{"compound": "AlAgZr2", "space_group": "P4/mmm", "system": "uniaxial strain ∥ [110]: +1.5%, transverse dimensions constant", "method": "PET-OMAD-S (machine-learned potential)", "remark": "without LO-TO splitting", "maximum zone-center phonon frequency (no LO-TO splitting) [cm-1]": 307}
{"compound": "Rb2CuAgZn2Se4", "space_group": "C2/m", "system": "-2.4% uniaxial strain along [100], other dimensions held", "method": "PBEsol", "calculated bandgap [eV]": 1.6}
{"compound": "RhNaCs2F6", "space_group": "Fm-3m", "system": "under biaxial strain of +4.5% in the (001) plane", "method": "LDA", "calculated direct band gap [eV]": 1.810}
{"compound": "SrAuSb", "space_group": "Amm2", "method": "LDA", "N(E) within ~0.4 eV of EF [states/eV per atom]": 0.259}